Calculated properties

Q: What does ωB97M-V/SMD//B3LYP-D4 give for the aqueous cleavage of the Si-O bond of Si(CH3)2-O in the ring Si(CH3)2O(SiH2O)2 (a cluster model of a low-k organosilicate) by water (3 further explicit waters, in pure water, direct path with no adduct) (remark: this method missed its lab check)?
A: The gas-phase electronic part of the Gibbs energy barrier at 25 °C is 149.9 kJ/mol, the continuum solvation part of the Gibbs energy barrier at 25 °C is -63.7 kJ/mol, the zero-point part of the Gibbs energy barrier at 25 °C is 0.0 kJ/mol, the thermal enthalpy part of the Gibbs energy barrier at 25 °C is -0.7 kJ/mol and the entropic (-TΔS) part of the Gibbs energy barrier at 25 °C is 46.0 kJ/mol.